DFT results

DFT-r2SCAN gives Pt5Ga3 (Cmmm) a calculated band gap of 0.00 eV.
r2SCAN shifted to the HSE06 gap predicts that Ca2BiHfO6 (R3) has a calculated onset above band gap of 0.10 eV, an onset of direct absorption at 10 per μm of 1.21 eV, a direct absorption at 589 nm of 0.00 per μm and an efficiency of an ideal solar cell 0.5 μm thick by direct absorption of 12.6 %.
DFT-r2SCAN gives Tl2ZnPdF6 (P4/mmm) a net magnetic moment of 0.00 μB/atom.
DFT-r2SCAN gives Ca2IrPtAl4 (Amm2) an elastic constant (C11) of 127 GPa, an elastic constant (C12) of 70.4 GPa, an elastic constant (C13) of 29.9 GPa, an elastic constant (C22) of 162 GPa, an elastic constant (C23) of 22.8 GPa and an elastic constant (C33) of 84.0 GPa.
DFT-r2SCAN predicts that Ag3TcBr2F6 (C2/m) has a mean Bader basin volume (Ag) of 19.9 Å³, a mean Bader basin volume (Tc) of 10.0 Å³, a mean Bader basin volume (Br) of 29.8 Å³ and a mean Bader basin volume (F) of 14.3 Å³.
DFT-r2SCAN predicts that CaAgGe (Imm2) has a mean Bader charge (Ca) of 1.38 e, a mean Bader charge (Ag) of -0.61 e and a mean Bader charge (Ge) of -0.77 e.
DFT-r2SCAN predicts that Fe2PdAl3 (P4/mmm) (remark: With all its spins parallel, the crystal lies 37 meV per spin above this order in r2SCAN, which is far less than in the model. So its spins don't follow the model, and none of these values can be relied on) has a Neel temperature of 582 K, a mean field temperature of 898 K, a Curie Weiss temperature of -388 K, a magnon bandwidth of 405 meV, a fastest magnon speed of 100 km/s and a slowest magnon speed of 51 km/s.
DFT-r2SCAN predicts that YMoGe (Pnma) has a states at the Fermi level per eV per atom of its element (Y 4d) of 0.44, a states at the Fermi level per eV per atom of its element (Mo 4d) of 0.70, a states at the Fermi level per eV per atom of its element (Ge 4s) of 0.006 and a states at the Fermi level per eV per atom of its element (Ge 4p) of 0.11.
r2SCAN+U gives MnGa2O4 (Imma) a distance to the next valence band of its spin of 0.00 eV.
DFT-r2SCAN predicts that V5Ga3 (I-4m2) has a shear modulus of 64.2 GPa, a Young's modulus of 171 GPa, a Poisson ratio of 0.33, a density of 7.07 g/cm³, a hydrostatic bulk modulus of 171 GPa and a universal anisotropy index of 4.2.
r2SCAN+rVV10 gives CsRb2Hg2Br7 (I4/mmm) a formation energy of -1.29 eV/atom.
r2SCAN+rVV10 shifted to the HSE06 gap gives YMgScSe4 (Imma) a calculated onset above band gap of 0.55 eV, an onset of direct absorption at 10 per μm of 3.19 eV, a direct absorption at 589 nm of 0.022 per μm and an efficiency of an ideal solar cell 0.5 μm thick by direct absorption of 9.2 %.
r2SCAN+rVV10 shifted to the HSE06 gap gives Rb2CeAcTe4 (P2/m) a refractive index at 589 nm (perpendicular to the ab plane) of 2.25, a refractive index at 589 nm (along b) of 2.39 and a refractive index at 589 nm (along a) of 2.39.
DFT-r2SCAN predicts that CuSb(PO4)2 (P21/m) has an electron mass (along b) of 0.37 m_e, an electron mass (at 17° from [10−1]) of 3.4 m_e and an electron mass (at 21° from [101]) of 5.2 m_e.
DFT-r2SCAN predicts that CaLa3O4Se3 (Amm2) has a nearest neighbours (La–O) of 2.26 Å, a nearest neighbours (Ca–O) of 2.31 Å and a nearest neighbours (Se–Se) of 2.72 Å.
DFT-r2SCAN gives Pd6Cu5Al (Cmmm) a formation energy of -0.34 eV/atom.